Simulation summary

When the Si2CGe (100) surface in Pmn2_1 (d_slab = 8.4 Å) is calculated with GGA-PBE, the theoretical energy band gap is 0.32 eV.

We ran BLYP+D3(BJ) on neutral fluorine in an interstitial position (F(i)) in silicon diselenide in Ibam (supercell size: 36 atoms) (remark: doubtful) and found that its total spin moment ms of the cell is 0.000 Bohr magnetons and its maximum local spin moment is 0.000 Bohr magnetons.